First-principles data

The reaction 1/2 H2(g) → H(surface) on initially bare 4H-SiC(11-20), after adsorbing 18.6 H per nm² (1.07 nm² cell) was studied in r²SCAN+rVV10 (remark: this method missed its lab check on metals; a rebuilt layer, which a real surface needn't reach), where its mean energy change of the reaction on going from zero to this coverage equals -1.01 eV and its average ΔE of reaction over the coverage range from 14.9 per nm² to the present coverage equals 0.14 eV.

An ordered alloy with Zn on 1 of 16 Ge sites in Ge (Fd-3m) (neutral Ge15Zn cell of symmetry F-43m, in tension along [111], other stresses relaxed) was studied in DFT-r2SCAN, where its true tensile stress at 15% strain equals 13.2 GPa, its true tensile stress at 17.5% strain equals 13.9 GPa, its true tensile stress at 20% strain equals 14.0 GPa and its true tensile stress at 22.5% strain equals 13.5 GPa.

Within r²SCAN+rVV10 on r²SCAN geometries, an interstitial Ti in p-OSG (SiCOH), CH3/Si = 2/3 (q = +1 e, Fermi level in mid-gap, arithmetic mean over the global-minimum sites of the cells) (remark: not checked against measurements; the glass is a bond-switching model) is found to have a solution energy referenced to bulk Ti of 1.57 eV and an E_sol vs. isolated Ti atom of -3.31 eV.

the ionization of [Ni(CH₂N₅)₂(H₂O)₄] in water to its conjugate base [Ni(CH₂N₅)₂(OH)(H₂O)₃]⁻ and H⁺ (ligand, in any protonation state: 5-aminotetrazolate) was studied in ωB97M-V/SMD//B3LYP-D4 with no outer waters and a literature proton hydration energy (remark: this method missed its lab check; the method's mean absolute error on like measurements is 4.1 log units; a species may have a lower form), where its acidity constant pK_a at 25 °C equals 13.5 and its ΔrG⦵(25 °C) equals 77.2 kJ/mol.